K2Pt(CN)4Cl2 in P21/c by DFT-r2SCAN → average electron effective mass 3.00 mₑ
Ba4Sn5Ge2 in P2/m by DFT-r2SCAN → imaginary part of the dielectric constant due to interband transitions at 0.5 eV 45, imaginary part of the dielectric constant due to interband transitions at 0.75 eV 39, imaginary part of the dielectric constant due to interband transitions at 1 eV 27, imaginary part of the dielectric constant due to interband transitions at 1.25 eV 20, imaginary part of the dielectric constant due to interband transitions at 1.5 eV 19, imaginary part of the dielectric constant due to interband transitions at 2 eV 15
CrSnSbO6 in P-31c, No. 163 by r²SCAN+U → B/G ratio 1.86, speed of longitudinal sound waves 7.45 km/s, transverse acoustic velocity 4.17 km/s, mean sound speed 4.64 km/s, θD 621 K, minimum lattice thermal conductivity 1.8 W/(m·K)
Ba2FeWO6 in Immm, No. 71 by r²SCAN+U → n-type DOS effective mass 1.8 mₑ, electron effective density of states (Nc) at room temperature 5.8e+19 cm^-3, energy offset of the next same-spin conduction band 0.44 eV, mh 4.4 mₑ, hole DOS effective mass 6.3 mₑ, effective valence band density of states (300 K) 4e+20 cm^-3
MgAgAu4Al2 in R-3m, No. 166 by DFT-r2SCAN → real permittivity ε′ at 633 nm -14, ε″(633 nm) 21
K4LaNp3O12 in Im-3m by DFT-HSE06 → calculated energy band gap 2.73 eV
CoTiSe4 in P2/m, No. 10 by r²SCAN+rVV10 → spectral reflectance R(λ) at 450 nm 41 %, spectral reflectance R(λ) at 550 nm 42 %, spectral reflectance R(λ) at 633 nm 41 %, spectral reflectance R(λ) at 650 nm 42 %
SmRh3C in Pm-3m, No. 221 by DFT-r2SCAN → electronic density of states at the Fermi level N(EF) 0.12 per eV per atom
KBC4O8 in Cmcm, No. 63 by r²SCAN shifted to the HSE06 gap → a-axis refractive index at 589 nm 1.47, refractive index for 589 nm light polarised parallel to the b-axis 1.72, n (E ∥ c, λ = 589 nm) 1.45
ludlamite (Fe3(PO4)2·4H2O) by r²SCAN+U → Vzz(P) -0.68 ×10²¹ V/m², quadrupole asymmetry parameter for phosphorus 0.63
KVAsI6 in P312, No. 149 by r²SCAN+U+rVV10 → largest spin magnetic moment in an atom-centered sphere 2.66 μB
tetragonal NaBH4 in P42/nmc, No. 137 by DFT-r2SCAN → stiffness coefficient c11 44.2 GPa, stiffness coefficient c12 7.7 GPa, stiffness coefficient c13 12.0 GPa, stiffness coefficient c33 49.1 GPa, stiffness coefficient c44 9.9 GPa, stiffness coefficient c66 8.9 GPa